Calculated properties

At the N12 level, ordered Ta0.5Nb0.5Pt3 (space group Pmm2, no. 25) (remark: doubtful: it includes the strain energy of another functional's geometry) shows a formation energy referenced to the Pmmn phases of TaPt3 and NbPt3 of -0.149 meV/atom.